Simulation summary

crystal & system & functional & principal ¹⁷O hyperfine value (smallest in size) [MHz] & principal ¹⁷O hyperfine value (middle in size) [MHz] & principal ¹⁷O hyperfine value (largest in size) [MHz] & core-polarization part of the isotropic ¹⁷O hyperfine coupling [MHz] \\
\hline
m-HfO$_2$ & complex formed by an interstitial copper atom and a scandium-on-hafnium substitution (Cu$_\text{i}$–Sc$_\text{Hf}$), charge +1, spin 1/2, about C1 symmetry, nucleus: O with 1 Cu at 1.93 Å and 3 Hf at 2.15 to 2.21 Å, 1.93 Å from the atom with the most spin & hybrid DFT (HSE06) & -24.8 & -25.0 & -71.8 & 12.4 \\